Simulation summary

Calculations on an individual Cu ad-atom on Cu(100) whose topmost layer has one in four atoms replaced by W with transition-state theory on RPBE with PBEsol's prefactor (remark: not checked against measurements; the search for paths was incomplete; a lower route may have been missed; a lower site may have been missed; the added element's arrangement is assumed; the prefactor is assumed, and may be tenfold off; only a scale, as the barrier is under 3 kT) yield an adatom-surface atom exchange rate per path at 100 °C of 3.3e+11 s⁻¹, an adatom-surface atom exchange rate per path at 250 °C of 6.6e+11 s⁻¹ and an adatom-surface atom exchange rate per path at 400 °C of 9.8e+11 s⁻¹.